- amorphous InGaZnO4 of low density (5.53 g/cm³), H atom (neighbours Ga at 1.63 Å (which has 3 O), Zn at 1.79 Å (4 O); nearest O at 2.59 and 2.59 Å) at an O vacancy holding one H (charge +1; as H on metal; the missing O was bonded to 1 Ga and 2 Zn; nearest metals Ga at 1.7 Å, Zn at 1.8 Å, Zn at 2.4 Å, Zn at 3.3 Å and Zn at 3.4 Å): r²SCAN (remark: such values missed their lab check, which had only other elements; a learned potential made the glass) ²H quadrupole coupling constant C_Q 0.078 MHz, asymmetry parameter of the nuclear quadrupole interaction 0.14